Calculated properties

We ran RPBE//r2SCAN+rVV10 on the ligand transfer F* + HBr → Br* + HF, which hands Br to a top Li atom (originally bonded to 5 F) on (100) surface of LiF (1.18 nm² cell) (remark: not checked against measurements) and found that its adsorption energy before reaction (negative if bound) is 0.00 eV, its energy of reaction between the separated reactants and the separated products is 0.48 eV, its E(adsorbed products) − E(separated reactants) is 0.28 eV and its desorption energy of the product molecule is 0.21 eV.

When the band of the Mo-N stretch of N bonded to two C and Mo (3 modes per cell) at the reacting site before the step O-Mo(NMe2)3* → O-MoH(NMe2)2* + MeN=CH2 (earlier: Mo(NMe2)4 binds at O-H and loses NMe2 as HNMe2) on (101)-oriented alpha-cristobalite SiO2 with 4.9 Q3 Si-OH surface sites per nm² (1.6 nm² cell) is calculated with r2SCAN+rVV10 (remark: such values missed their lab check in r2SCAN+rVV10; less sure, as it couples to atoms that were held), the intensity-weighted band center in the harmonic approximation is 547 1/cm and the harmonic wavenumber with deuterium substituted for hydrogen is 487 1/cm.

When a surface N atom (bonded to 5 Ti, and to Si of the adsorbate; 0.3 Å above the adsorbate-free surface's top heavy atom) beside intact adsorbed SiMe2Cl2 on bare TiN(100) (coverage 0.86 per nm²) is calculated with r2SCAN+rVV10 (remark: partly dissociated, with a bond stretched by over 18%; at best metastable, as a reacted form is lower), the shortest N-Ti bond distance is 2.25 Å, the maximum bond distance r_max(N–Ti) is 2.40 Å and the N–Si(ads) bond length is 1.75 Å.

We ran rev-vdW-DF2//r2SCAN+rVV10 on the reaction O(surface) + 1/2 S2(g) → S(surface) + 1/2 O2(g) on initially bare α-MoO3(010), after replacing 3.1 O per nm² by S (1.29 nm² cell) (remark: not checked against measurements; the slab may be too thin) and found that its integral reaction energy at this coverage, averaged from zero coverage is 1.51 eV.